Simulation summary

Q: What does r2SCAN+U+rVV10 give for Br5 Co1 Rb3 [Pnma]?
A: The largest site-resolved magnetic moment is 2.58 μ_B, the saturation magnetisation μ_0M_s is 0.00 T and the E(lowest non-FM order) − E(FM) is -1 meV per magnetic atom.

Q: What does the RPA on formation and cohesion (on r2SCAN's orbitals) give for C1 Ta1 V1 [P3m1]?
A: The RPA formation energy is -0.56 eV/atom.